DFT results

| Crystal | System | Method | net Bader charge of the reacting V atom at the saddle point [e] | net Bader charge of the reacting Cl atom at the saddle point [e] |
|---|---|---|---|---|
| α-cristobalite SiO2(101) with 4.9 single silanols per nm² | reaction O-VCl3* + H2O + H2O → O-VCl2(OH)* + HCl + H2O (co-reactant's ligand exchange; following O-H* + VCl4 → O-VCl3* + HCl; the grafted V is bonded to one O and one OH of the surface), 1.63 nm² cell | r2SCAN+rVV10 | 2.04 | -0.49 |